Simulation summary

Formula & Space group & Theory & Formation energy [eV per atom] \\
\hline
Ga$_{6}$AlAsSb$_{6}$ & Imm2 & r²SCAN & -0.3 \\